Computed values

We ran RPBE on the (210) surface of Y6ZrTe8 (P-1) and found that its Ead of H using RPBE is -0.12 eV.
When Ni7CuSi4 (Pm) is calculated with r²SCAN, the volume per atom is 11 A^3/atom.
We ran r²SCAN on GaV2O4 (I41/amd) and found that its formation enthalpy is -2.4 eV per atom.
We ran r2SCAN+rVV10 on the (111) surface of Be2C (beryllium carbide) (Fm-3m) and found that its ionization potential (IP) is 3.5 eV.
When CoNiBeAl (F-43m) is calculated with r²SCAN, the B0 is 174 GPa.
We ran r²SCAN on the (101) surface of Ca4GaGe (P4/mmm) (remark: on (101), N next to Ca, H to Ca and Ga) and found that its r2SCAN NH3(g) dissociative chemisorption barrier is 0.11 eV, its DFT-r2SCAN reaction barrier for NH3 dissociation from the adsorbed molecular precursor is 0.89 eV, its r2SCAN saddle-point energy for NH3 dissociation is 0.11 eV and its r²SCAN co-adsorption energy of adjacent NH3 fragments is -1.22 eV.
We ran r²SCAN on the (100) surface of HgZn2Si3As6 (Pna21) and found that its surface energy is 0.6 J m-2.
When RbSc15O4 (P63/mmc) is calculated with r²SCAN, the calculated energy band gap is 0.0 eV.
When AlSb (F-43m) is measured, the band gap is 1.63 eV (300 K). We ran HSE06 on AlSb (aluminum antimonide) (P42/mnm) and found that its calculated energy band gap is 1.3 eV.
We ran r²SCAN on the (100) surface of half-Heusler YAuSn and found that its ionization potential (IP) is 3.7 eV.
We ran r²SCAN on Ti2AlGeSi2 (Amm2) and found that its calculated energy band gap is 0.0 eV.
We ran HSE06 on BeGa2P2Se (Pmn21) and found that its calculated energy band gap is 2.4 eV.